First-principles data

SrPtCuAs2 (space group P4/nmm), (100) surface, 8.7 Å film by HSE06 (remark: doubtful: it includes the strain energy of another functional's geometry) -> E_surf 0.81 J/m^2
hexagonal AuHf6As2(10-10) (space group P-62m), 6.4 Å thick film by r2SCAN -> E_surf 1.76 J/m^2